DFT results

Q: What does LAK on r2SCAN geometries give for an O atom (bonded to 2 In and 2 Zn; 3.76 Å from the defect) at interstitial H (charge -1; as a hydroxyl; nearest metals Zn at 2.3 Å, Zn at 2.4 Å, In at 2.5 Å, Zn at 2.7 Å and Ga at 2.8 Å) in amorphous InGaZnO_x (In/Ga/Zn molar ratio 5/1/3) (remark: such values missed their lab check; a learned potential made the glass; the structure isn't a minimum in HSE06; it may ionize in a larger cell; metals trap two of the electrons, and in HSE06 such forms are almost never as stable as charge +1; includes a lasting rearrangement of the glass; the sign means little, as η is near 1)?
A: The nuclear quadrupole coupling constant C_Q of ¹⁷O is -1.48 MHz.

Task: estimate the r²SCAN result for an O atom (of a hydroxyl; neighbours Zn at 1.94 Å (which has 5 O), In at 2.13 Å (4 O); H at 0.977 Å; 0.98 Å from the defect) at interstitial H (charge -1; as a hydroxyl; nearest metals Zn at 2.3 Å, Zn at 2.4 Å, Ga at 2.6 Å, In at 2.6 Å and In at 3.0 Å) in amorphous In-Ga-Zn oxide (In:Ga:Zn = 1:3:2) (remark: such values missed their lab check; a learned potential made the glass; metals trap two of the electrons, and in HSE06 such forms are almost never as stable as charge +1).
Answer: nuclear quadrupole coupling constant C_Q of ¹⁷O 6.17 MHz and asymmetry parameter of the nuclear quadrupole interaction 0.64

Q: What does r²SCAN give for an O atom (bonded to 4 In; 3.52 Å from the defect) at an O vacancy holding one H (charge +1; as H on metal; the missing O was bonded to 1 In and 2 Ga; nearest metals Ga at 1.7 Å, Ga at 2.2 Å, In at 2.3 Å, In at 3.0 Å and Zn at 3.4 Å) in amorphous InGaZnO_x (In/Ga/Zn molar ratio 2/1/1) (remark: such values missed their lab check; a learned potential made the glass)?
A: The nuclear quadrupole coupling constant C_Q of ¹⁷O is 2.20 MHz and the asymmetry parameter of the nuclear quadrupole interaction is 0.85.

Task: estimate the LAK on r2SCAN geometries result for an O atom (bonded to 1 In and 3 Ga; 3.47 Å from the defect) at interstitial H (charge +1; as a hydroxyl; nearest metals Ga at 2.4 Å, In at 2.6 Å, In at 2.7 Å, Zn at 2.8 Å and In at 3.0 Å) in amorphous In-Ga-Zn oxide (In:Ga:Zn = 3:1:1) (remark: such values missed their lab check; a learned potential made the glass).
Answer: nuclear quadrupole coupling constant C_Q of ¹⁷O -2.74 MHz